First-principles data

Calculations on NaBH4 (P42/nmc) with HSE06+D3 yield a calculated bandgap of 7.58 eV. With mTASK, we obtain for spinel cadmium ferrite (cell and ions relaxed in r2SCAN+U) a calculated bandgap of 2.76 eV. In experiments on it, the band gap is 2.3 eV.